Relaxed structures from a DFT study of H2 adsorbed on Al-terminated RuAl(100) precovered with 5.6 I per nm²

They can include metastable forms and reference structures, such as a clean host or a free molecule. Learned potentials proposed many of the starting structures, and made any amorphous part.

A slab (Al48H2I6Ru36), relaxed in rev-vdW-DF2 with the first 48 atoms held:
92
Lattice="10.7907 0 0 -4.1503 9.9606 0 0 0 27.5" pbc="T T F"
Al 0 0 6
Al 4.15 0.83 6
Al 8.3 1.66 6
Al 1.66 2.49 6
Al 5.81 3.32 6
Al -0.83 4.15 6
Al 3.32 4.98 6
Al 7.471 5.81 6
Al 0.83 6.64 6
Al 4.98 7.471 6
Al -1.66 8.3 6
Al 2.49 9.131 6
Ru 2.075 0.415 7.496
Ru 6.225 1.245 7.496
Ru -0.415 2.075 7.496
Ru 3.735 2.905 7.496
Ru 7.886 3.735 7.496
Ru 1.245 4.565 7.496
Ru 5.395 5.395 7.496
Ru -1.245 6.225 7.496
Ru 2.905 7.056 7.496
Ru 7.055 7.886 7.496
Ru 0.415 8.716 7.496
Ru 4.565 9.546 7.496
Al 0 0 8.993
Al 4.15 0.83 8.993
Al 8.3 1.66 8.993
Al 1.66 2.49 8.993
Al 5.81 3.32 8.993
Al -0.83 4.15 8.993
Al 3.32 4.98 8.993
Al 7.471 5.81 8.993
Al 0.83 6.64 8.993
Al 4.98 7.471 8.993
Al -1.66 8.3 8.993
Al 2.49 9.131 8.993
Ru 2.075 0.415 10.489
Ru 6.225 1.245 10.489
Ru -0.415 2.075 10.489
Ru 3.735 2.905 10.489
Ru 7.886 3.735 10.489
Ru 1.245 4.565 10.489
Ru 5.395 5.395 10.489
Ru -1.245 6.225 10.489
Ru 2.905 7.056 10.489
Ru 7.055 7.886 10.489
Ru 0.415 8.716 10.489
Ru 4.565 9.546 10.489
Al 4.117 0.841 12.014
Al 8.286 1.653 11.993
Al 1.675 2.467 12.006
Al 5.8 3.311 11.996
Al -0.816 4.129 11.968
Al 3.356 4.965 11.985
Al 7.467 5.826 11.969
Al 0.831 6.665 11.954
Al 4.983 7.474 11.986
Al -1.666 8.317 11.998
Al 2.488 9.134 11.975
Al -4.149 9.959 11.993
Ru 6.197 1.236 13.511
Ru -0.434 2.053 13.514
Ru 7.911 3.768 13.499
Ru 1.28 4.578 13.46
Ru 5.44 5.384 13.518
Ru -1.237 6.198 13.464
Ru 2.913 7.05 13.488
Ru 7.037 7.899 13.522
Ru 2.04 0.405 13.592
Ru 3.735 2.914 13.611
Ru 0.391 8.736 13.552
Ru 4.563 9.546 13.553
Al 0.829 6.647 14.747
Al 2.483 9.13 14.814
Al 8.262 1.689 14.896
Al 1.623 2.512 14.914
Al 5.851 3.3 14.909
Al -0.77 4.124 14.864
Al 3.37 5.006 14.908
Al 7.505 5.852 14.894
Al 4.974 7.436 14.902
Al -1.682 8.258 14.916
Al 4.106 0.835 15.006
Al 6.61 9.959 15.001
H 2.883 9.028 16.958
H 2.163 9.312 17.012
I 7.144 2.741 17.284
I 0.557 3.669 17.265
I 4.111 6.089 17.32
I -2.268 6.806 17.279
I 6.005 9.847 17.541
I 3.769 0.624 17.586

A slab (Al48H2I6Ru36), relaxed in rev-vdW-DF2 with the first 48 atoms held:
92
Lattice="10.7907 0 0 -4.1503 9.9606 0 0 0 27.5" pbc="T T F"
Al 0 0 6
Al 4.15 0.83 6
Al 8.3 1.66 6
Al 1.66 2.49 6
Al 5.81 3.32 6
Al -0.83 4.15 6
Al 3.32 4.98 6
Al 7.471 5.81 6
Al 0.83 6.64 6
Al 4.98 7.471 6
Al -1.66 8.3 6
Al 2.49 9.131 6
Ru 2.075 0.415 7.496
Ru 6.225 1.245 7.496
Ru -0.415 2.075 7.496
Ru 3.735 2.905 7.496
Ru 7.886 3.735 7.496
Ru 1.245 4.565 7.496
Ru 5.395 5.395 7.496
Ru -1.245 6.225 7.496
Ru 2.905 7.056 7.496
Ru 7.055 7.886 7.496
Ru 0.415 8.716 7.496
Ru 4.565 9.546 7.496
Al 0 0 8.993
Al 4.15 0.83 8.993
Al 8.3 1.66 8.993
Al 1.66 2.49 8.993
Al 5.81 3.32 8.993
Al -0.83 4.15 8.993
Al 3.32 4.98 8.993
Al 7.471 5.81 8.993
Al 0.83 6.64 8.993
Al 4.98 7.471 8.993
Al -1.66 8.3 8.993
Al 2.49 9.131 8.993
Ru 2.075 0.415 10.489
Ru 6.225 1.245 10.489
Ru -0.415 2.075 10.489
Ru 3.735 2.905 10.489
Ru 7.886 3.735 10.489
Ru 1.245 4.565 10.489
Ru 5.395 5.395 10.489
Ru -1.245 6.225 10.489
Ru 2.905 7.056 10.489
Ru 7.055 7.886 10.489
Ru 0.415 8.716 10.489
Ru 4.565 9.546 10.489
Al -0.009 0.018 11.993
Al 4.16 0.81 11.995
Al 8.323 1.638 11.999
Al 1.64 2.491 11.993
Al 5.83 3.318 11.964
Al -0.801 4.138 11.999
Al 3.311 4.998 11.964
Al 7.48 5.793 11.964
Al 0.799 6.653 12
Al 4.96 7.472 11.964
Al -1.638 8.299 11.995
Al 2.466 9.154 12
Ru 2.076 0.414 13.471
Ru 6.213 1.282 13.521
Ru 3.758 2.94 13.482
Ru 7.934 3.703 13.497
Ru 1.284 4.567 13.518
Ru 5.395 5.396 13.457
Ru -1.284 6.223 13.521
Ru 2.855 7.089 13.496
Ru 7.032 7.851 13.481
Ru 4.578 9.509 13.518
Ru -0.412 2.073 13.665
Ru 0.414 8.716 13.675
Al 4.115 0.882 14.899
Al 8.278 1.591 14.925
Al 1.719 2.477 14.896
Al 5.848 3.366 14.867
Al -0.775 4.197 14.925
Al 3.346 5.032 14.864
Al 7.443 5.758 14.867
Al 0.773 6.586 14.926
Al 4.942 7.426 14.864
Al -1.722 8.313 14.899
Al 2.518 9.204 14.926
Al -4.115 9.911 14.896
I 6.936 4.369 17.249
I 3.829 6.44 17.246
I 7.498 0.433 17.348
I 3.145 2.035 17.301
I -0.006 5.364 17.348
I -3.16 8.766 17.301
H 0.091 8.961 18.89
H 0.666 8.529 19.108

A slab (Al48H2I6Ru36), relaxed in rev-vdW-DF2 with the first 48 atoms held:
92
Lattice="10.7907 0 0 -4.1503 9.9606 0 0 0 27.5" pbc="T T F"
Al 0 0 6
Al 4.15 0.83 6
Al 8.3 1.66 6
Al 1.66 2.49 6
Al 5.81 3.32 6
Al -0.83 4.15 6
Al 3.32 4.98 6
Al 7.471 5.81 6
Al 0.83 6.64 6
Al 4.98 7.471 6
Al -1.66 8.3 6
Al 2.49 9.131 6
Ru 2.075 0.415 7.496
Ru 6.225 1.245 7.496
Ru -0.415 2.075 7.496
Ru 3.735 2.905 7.496
Ru 7.886 3.735 7.496
Ru 1.245 4.565 7.496
Ru 5.395 5.395 7.496
Ru -1.245 6.225 7.496
Ru 2.905 7.056 7.496
Ru 7.055 7.886 7.496
Ru 0.415 8.716 7.496
Ru 4.565 9.546 7.496
Al 0 0 8.993
Al 4.15 0.83 8.993
Al 8.3 1.66 8.993
Al 1.66 2.49 8.993
Al 5.81 3.32 8.993
Al -0.83 4.15 8.993
Al 3.32 4.98 8.993
Al 7.471 5.81 8.993
Al 0.83 6.64 8.993
Al 4.98 7.471 8.993
Al -1.66 8.3 8.993
Al 2.49 9.131 8.993
Ru 2.075 0.415 10.489
Ru 6.225 1.245 10.489
Ru -0.415 2.075 10.489
Ru 3.735 2.905 10.489
Ru 7.886 3.735 10.489
Ru 1.245 4.565 10.489
Ru 5.395 5.395 10.489
Ru -1.245 6.225 10.489
Ru 2.905 7.056 10.489
Ru 7.055 7.886 10.489
Ru 0.415 8.716 10.489
Ru 4.565 9.546 10.489
Al 4.112 0.835 12.015
Al 8.274 1.671 11.972
Al 1.683 2.472 12.006
Al 5.789 3.342 12.014
Al -0.825 4.136 11.965
Al 3.356 4.963 12.005
Al 7.455 5.81 11.985
Al 0.842 6.661 11.974
Al 5 7.458 11.984
Al -1.644 8.308 11.986
Al 2.47 9.135 11.966
Al -4.142 9.954 11.969
Ru 6.18 1.247 13.496
Ru -0.443 2.035 13.483
Ru 7.908 3.766 13.498
Ru 1.25 4.572 13.467
Ru -1.21 6.199 13.491
Ru 2.945 7.073 13.478
Ru 7.078 7.886 13.474
Ru 4.55 9.572 13.495
Ru 2.041 0.397 13.578
Ru 3.731 2.907 13.628
Ru 5.406 5.408 13.64
Ru 0.398 8.703 13.566
Al 2.476 9.145 14.795
Al 8.23 1.702 14.858
Al 1.618 2.499 14.902
Al 5.852 3.304 14.933
Al -0.782 4.097 14.863
Al 3.289 5.01 14.925
Al 7.509 5.84 14.9
Al 0.902 6.629 14.867
Al 5.025 7.524 14.893
Al -1.668 8.259 14.915
Al 6.613 9.914 14.904
Al 4.103 0.811 14.992
H 2.816 9.174 16.864
H 2.075 9.416 16.866
I 7.086 2.627 17.315
I 0.278 2.935 17.263
I 2.344 6.08 17.316
I -2.117 6.623 17.271
I 5.602 8.907 17.316
I 3.714 0.483 17.57

A slab (Al48H2I6Ru36), relaxed in rev-vdW-DF2 with the first 48 atoms held:
92
Lattice="10.7907 0 0 -4.1503 9.9606 0 0 0 27.5" pbc="T T F"
Al 0 0 6
Al 4.15 0.83 6
Al 8.3 1.66 6
Al 1.66 2.49 6
Al 5.81 3.32 6
Al -0.83 4.15 6
Al 3.32 4.98 6
Al 7.471 5.81 6
Al 0.83 6.64 6
Al 4.98 7.471 6
Al -1.66 8.3 6
Al 2.49 9.131 6
Ru 2.075 0.415 7.496
Ru 6.225 1.245 7.496
Ru -0.415 2.075 7.496
Ru 3.735 2.905 7.496
Ru 7.886 3.735 7.496
Ru 1.245 4.565 7.496
Ru 5.395 5.395 7.496
Ru -1.245 6.225 7.496
Ru 2.905 7.056 7.496
Ru 7.055 7.886 7.496
Ru 0.415 8.716 7.496
Ru 4.565 9.546 7.496
Al 0 0 8.993
Al 4.15 0.83 8.993
Al 8.3 1.66 8.993
Al 1.66 2.49 8.993
Al 5.81 3.32 8.993
Al -0.83 4.15 8.993
Al 3.32 4.98 8.993
Al 7.471 5.81 8.993
Al 0.83 6.64 8.993
Al 4.98 7.471 8.993
Al -1.66 8.3 8.993
Al 2.49 9.131 8.993
Ru 2.075 0.415 10.489
Ru 6.225 1.245 10.489
Ru -0.415 2.075 10.489
Ru 3.735 2.905 10.489
Ru 7.886 3.735 10.489
Ru 1.245 4.565 10.489
Ru 5.395 5.395 10.489
Ru -1.245 6.225 10.489
Ru 2.905 7.056 10.489
Ru 7.055 7.886 10.489
Ru 0.415 8.716 10.489
Ru 4.565 9.546 10.489
Al 3.322 4.974 11.942
Al 0.007 -0.001 11.987
Al 4.142 0.832 11.987
Al 8.291 1.676 11.997
Al 1.66 2.48 11.976
Al 5.843 3.292 11.994
Al -0.871 4.175 12.006
Al 7.507 5.802 12.017
Al 0.797 6.668 11.992
Al 5.006 7.465 11.97
Al -1.658 8.294 12.009
Al 2.475 9.127 11.971
Ru 6.243 1.206 13.523
Ru -0.418 2.08 13.474
Ru 3.727 2.904 13.49
Ru 1.235 4.597 13.455
Ru 5.407 5.357 13.464
Ru 2.928 7.052 13.47
Ru 7.069 7.906 13.52
Ru 0.391 8.749 13.525
Ru 4.546 9.512 13.499
Ru 2.069 0.433 13.576
Ru 7.882 3.729 13.655
Ru -1.238 6.243 13.653
Al 3.318 4.976 14.736
Al 10.748 0.02 14.896
Al 4.168 0.865 14.923
Al 8.33 1.621 14.917
Al 1.633 2.531 14.875
Al 5.786 3.258 14.915
Al -0.779 4.13 14.918
Al 7.427 5.84 14.932
Al 0.868 6.699 14.901
Al 5.02 7.426 14.861
Al 2.463 9.084 14.896
Al -1.673 8.335 15.012
I 9.177 0.637 17.308
I 5.014 2.15 17.322
I 0.853 3.603 17.289
I 5.894 6.368 17.278
I 1.901 7.749 17.287
I -1.877 8.919 17.55
H -1.864 5.638 19.018
H -1.862 4.902 19.177

A slab (Al48H2I6Ru36), relaxed in rev-vdW-DF2 with the first 48 atoms held:
92
Lattice="10.7907 0 0 -4.1503 9.9606 0 0 0 27.5" pbc="T T F"
Al 0 0 6
Al 4.15 0.83 6
Al 8.3 1.66 6
Al 1.66 2.49 6
Al 5.81 3.32 6
Al -0.83 4.15 6
Al 3.32 4.98 6
Al 7.471 5.81 6
Al 0.83 6.64 6
Al 4.98 7.471 6
Al -1.66 8.3 6
Al 2.49 9.131 6
Ru 2.075 0.415 7.496
Ru 6.225 1.245 7.496
Ru -0.415 2.075 7.496
Ru 3.735 2.905 7.496
Ru 7.886 3.735 7.496
Ru 1.245 4.565 7.496
Ru 5.395 5.395 7.496
Ru -1.245 6.225 7.496
Ru 2.905 7.056 7.496
Ru 7.055 7.886 7.496
Ru 0.415 8.716 7.496
Ru 4.565 9.546 7.496
Al 0 0 8.993
Al 4.15 0.83 8.993
Al 8.3 1.66 8.993
Al 1.66 2.49 8.993
Al 5.81 3.32 8.993
Al -0.83 4.15 8.993
Al 3.32 4.98 8.993
Al 7.471 5.81 8.993
Al 0.83 6.64 8.993
Al 4.98 7.471 8.993
Al -1.66 8.3 8.993
Al 2.49 9.131 8.993
Ru 2.075 0.415 10.489
Ru 6.225 1.245 10.489
Ru -0.415 2.075 10.489
Ru 3.735 2.905 10.489
Ru 7.886 3.735 10.489
Ru 1.245 4.565 10.489
Ru 5.395 5.395 10.489
Ru -1.245 6.225 10.489
Ru 2.905 7.056 10.489
Ru 7.055 7.886 10.489
Ru 0.415 8.716 10.489
Ru 4.565 9.546 10.489
Al 4.178 0.81 11.992
Al 8.29 1.667 12.009
Al 1.657 2.486 11.974
Al 5.837 3.308 11.995
Al -0.837 4.143 11.975
Al 3.32 4.961 11.961
Al 7.445 5.813 11.986
Al 0.814 6.639 11.962
Al 4.991 7.493 11.993
Al -1.673 8.318 11.989
Al 2.499 9.152 11.997
Al -4.146 9.955 11.988
Ru 2.083 0.448 13.504
Ru 3.773 2.872 13.496
Ru 7.914 3.746 13.522
Ru 1.239 4.566 13.456
Ru 5.347 5.405 13.491
Ru -1.287 6.242 13.488
Ru 2.884 7.02 13.489
Ru 0.443 8.68 13.506
Ru 4.569 9.573 13.51
Ru 6.227 1.251 13.648
Ru -0.407 2.091 13.568
Ru 7.062 7.866 13.611
Al 0.006 0.002 14.829
Al 4.14 0.76 14.919
Al 1.685 2.53 14.878
Al 5.857 3.388 14.895
Al -0.813 4.186 14.896
Al 3.282 4.924 14.859
Al 7.415 5.773 14.917
Al 0.79 6.594 14.863
Al 4.932 7.498 14.886
Al -1.622 8.357 14.884
Al 2.529 9.091 14.901
Al 8.32 1.683 15.007
H -3.75 9.585 16.862
H 10.587 0.095 17.018
I -0.307 5.628 17.24
I 2.771 3.506 17.254
I 6.46 4.977 17.325
I 3.544 7.972 17.283
I -0.731 9.541 17.338
I 8.658 1.825 17.603

A slab (Al48H2I6Ru36), relaxed in rev-vdW-DF2 with the first 48 atoms held:
92
Lattice="10.7907 0 0 -4.1503 9.9606 0 0 0 27.5" pbc="T T F"
Al 0 0 6
Al 4.15 0.83 6
Al 8.3 1.66 6
Al 1.66 2.49 6
Al 5.81 3.32 6
Al -0.83 4.15 6
Al 3.32 4.98 6
Al 7.471 5.81 6
Al 0.83 6.64 6
Al 4.98 7.471 6
Al -1.66 8.3 6
Al 2.49 9.131 6
Ru 2.075 0.415 7.496
Ru 6.225 1.245 7.496
Ru -0.415 2.075 7.496
Ru 3.735 2.905 7.496
Ru 7.886 3.735 7.496
Ru 1.245 4.565 7.496
Ru 5.395 5.395 7.496
Ru -1.245 6.225 7.496
Ru 2.905 7.056 7.496
Ru 7.055 7.886 7.496
Ru 0.415 8.716 7.496
Ru 4.565 9.546 7.496
Al 0 0 8.993
Al 4.15 0.83 8.993
Al 8.3 1.66 8.993
Al 1.66 2.49 8.993
Al 5.81 3.32 8.993
Al -0.83 4.15 8.993
Al 3.32 4.98 8.993
Al 7.471 5.81 8.993
Al 0.83 6.64 8.993
Al 4.98 7.471 8.993
Al -1.66 8.3 8.993
Al 2.49 9.131 8.993
Ru 2.075 0.415 10.489
Ru 6.225 1.245 10.489
Ru -0.415 2.075 10.489
Ru 3.735 2.905 10.489
Ru 7.886 3.735 10.489
Ru 1.245 4.565 10.489
Ru 5.395 5.395 10.489
Ru -1.245 6.225 10.489
Ru 2.905 7.056 10.489
Ru 7.055 7.886 10.489
Ru 0.415 8.716 10.489
Ru 4.565 9.546 10.489
Al -0.009 0.018 11.993
Al 4.16 0.81 11.995
Al 8.323 1.638 11.999
Al 1.64 2.491 11.993
Al 5.83 3.318 11.964
Al -0.801 4.138 11.999
Al 3.311 4.998 11.964
Al 7.48 5.793 11.964
Al 0.799 6.653 12
Al 4.96 7.472 11.964
Al -1.638 8.299 11.995
Al 2.467 9.154 12
Ru 2.076 0.414 13.47
Ru 6.212 1.282 13.521
Ru 3.758 2.939 13.481
Ru 7.934 3.703 13.497
Ru 1.284 4.568 13.518
Ru 5.394 5.396 13.457
Ru -1.284 6.223 13.521
Ru 2.855 7.089 13.496
Ru 7.033 7.851 13.481
Ru 4.578 9.509 13.518
Ru -0.412 2.073 13.665
Ru 0.414 8.716 13.675
Al 4.114 0.881 14.9
Al 8.278 1.592 14.923
Al 1.719 2.477 14.897
Al 5.849 3.366 14.866
Al -0.775 4.197 14.925
Al 3.346 5.032 14.864
Al 7.443 5.758 14.866
Al 0.773 6.586 14.926
Al 4.942 7.426 14.864
Al -1.721 8.313 14.899
Al 2.518 9.204 14.926
Al -4.115 9.911 14.895
I 6.934 4.367 17.249
I 3.828 6.44 17.245
I 3.139 2.037 17.298
I -0.006 5.359 17.348
I -3.159 8.764 17.301
I 7.503 0.431 17.351
H 0.033 8.611 18.9
H 0.747 8.848 18.887
